First-principles data

Compound, Case, Method, Remark, Ruthenium 3d5/2 electron binding energy below the Fermi level after calibration against a single experimental peak [eV], Ru 3d5/2 relative binding energy (substrate line set to zero) [eV], Initial-state contribution to the substrate-referenced ruthenium 3d5/2 binding-energy shift [eV], Core-hole screening contribution to the Ru 3d5/2 BE shift relative to the substrate signal [eV]
pristine Ru(0001), "surface Ru atom (bonded to H and 9 Ru, and to C of the adsorbate; 0.1 Å above the adsorbate-free surface's top heavy atom; one of 2 alike) beside the adsorbed product of the step Ru(EtCp)2 → C14H17Ru* + H* (Ru(EtCp)2 dissociates at a C-H bond of an ethyl's CH3), coverage 0.99 × 10¹⁴ cm⁻²", r²SCAN ΔSCF on r²SCAN+rVV10 geometries, "its lab check passed, but had no case like this; the product may have lower forms", 279.80, -0.20, -0.18, -0.02